DFT results

Formula  System  Theory  Remark  Fermi-level position of the +1/-1 charge-state crossover above the β-Ga2O3 VBM [eV]
C on O's site with added H near the interface of amorphous Al2O3 on β-Ga2O3(-201)  distance into β-Ga2O3 from interface 1: 3.4 Å  HISS  one site in one model; the same calculation in HSE06 missed its lab check  3.43